r2SCAN+rVV10 with HSE06 band edges gives P63/mmc Re(0001) on P42/mnm ZnF2(101) (remark: this method failed a lab check: a barrier's change between two metals on one substrate) an electron barrier of 1.91 eV and a hole barrier of 4.24 eV.

r2SCAN with HSE06 band edges predicts that the 6H-SiC(0001)–MoIr interface (remark: this method failed its lab check) has an electron barrier of 0.81 eV and a hole barrier of 2.10 eV.

r2SCAN+rVV10 with HSE06 band edges gives Mo(110) in contact with LiAlO$_2$(100) (γ-LiAlO2 structure) an electron barrier of 2.16 eV.

r²SCAN gives Se_Si at the Al(001)/Si(001) interface (sheet concentration of 1.69×10¹⁴ atoms/cm²) (remark: an idealized interface; this method failed its lab check) an electron barrier of 0.27 eV and a hole barrier of 0.51 eV.